monoclinic BiO4Sm in #15 | r²SCAN shifted to the HSE06 gap | refractive index at 589 nm (along b): 2.34 | refractive index at 589 nm (nearly perpendicular to the bc plane): 2.34 | refractive index at 589 nm (at 4° from c): 2.43
monoclinic CaCd2Rb2Te4 in #12 | r²SCAN+rVV10 shifted to the HSE06 gap | refractive index at 589 nm (nearly perpendicular to the ab plane): 2.57 | refractive index at 589 nm (along b): 2.63 | refractive index at 589 nm (at 6° from a): 2.68